Calculated properties

| crystal | symmetry | system | theory | cell parameter a [Å] | unit-cell edge length b [Å] | lattice parameter c [Å] | crystallographic density D_x [g/cm³] | mean NN distance [Å] | distance from tin to the closest atom in its first coordination shell [Å] |
|---|---|---|---|---|---|---|---|---|---|
| triclinic ZnSnGePAs | P1 | -2% biaxial strain in the (001) plane | DFT-r2SCAN | 3.871 | 4.714 | 6.290 | 5.651 | 2.441 | 2.577 |